Computed values

Q: What does ωB97M-V//ωB97X-D3(BJ) give for gaseous Me2S2 (name: dimethyl disulfide) (remark: not checked against measurements)?
A: The VDE of the anion is 1.80 eV.